Simulation summary

α-ZrSi; r²SCAN; compression modulus: 149 GPa
In2V2O7 [C2/m]; r2SCAN+U; compression modulus: 133 GPa
hexagonal KAs4O6(N3) [P6/mmm, hexagonal]; r²SCAN; compression modulus: 40 GPa
orthorhombic TiMoB2 [Pmc2_1, orthorhombic]; r²SCAN; compression modulus: 275 GPa
hexagonal Rb3Ir2H9 [P6_3/mmc, hexagonal]; r²SCAN; compression modulus: 19 GPa
NpTi2O6 [C2/m]; r2SCAN+U; compression modulus: 164 GPa
trigonal CdPtTeO6 [P-31c, trigonal]; r2SCAN+rVV10; compression modulus: 140 GPa
orthorhombic CaPb3Te4 [Cmmm, orthorhombic]; r2SCAN+rVV10; compression modulus: 44 GPa
monoclinic Y2Cl3 [C2/m, monoclinic]; r²SCAN; compression modulus: 30 GPa
Sr2CoRuO6 [C2/m]; r²SCAN; compression modulus: 162 GPa
monoclinic BiNb2O6 [C2/m, monoclinic]; r²SCAN; compression modulus: 126 GPa
In2SnS [I-42d]; r2SCAN+rVV10; compression modulus: 46 GPa